Calculations on Ta₂TiAl₉ (space group Fmmm) with r2SCAN meta-GGA yield a resistivity ρ at 300 K of 20 micro-ohm cm.

Calculations on Hf4N (space group Pm-3m) (-0.75% uniaxial strain along [001]) with r2SCAN meta-GGA yield a density of states within about 0.2 eV of the Fermi energy of 0.840 states/eV per atom, a ΔE vs. the undeformed cell of 0.575 meV atom⁻¹ and a σ (uniaxial, tension positive) of -1.298 GPa.

Calculations on Cs₂PoI₆ (space group I4/m) with vdW-DF (remark: doubtful) yield a direction-averaged hole mass mh (harmonic mean) of 1.373 mₑ.

Calculations on In₅N₂P₂As (space group R3m) (biaxially strained by +0.8% in the (0001) plane) with HSE06 hybrid DFT yield an average volume per atom of 22 Å³/atom.

Calculations on Mg₂STe (space group P3m1) (uniaxially strained by -2% along [0001]) with r2SCAN meta-GGA yield a lowest zone-centre optic mode frequency (negative when imaginary) of 32.17 1/cm.

With MVS, we obtain for ICl (space group Cmcm) a theoretical band gap Eg of 2.4 eV.

With DFT-LDA, we obtain for 3R-NbS2 (space group R3m) a density of states within about 0.4 eV of the Fermi energy of 0.723 states/eV per atom.

With DFT (PBEsol), we obtain for In₄Ga₃P₃As₄ (space group R3m) (uniaxially strained by +1.5% along [0001]) a lowest zone-centre optic mode frequency (negative when imaginary) of 29.20 1/cm.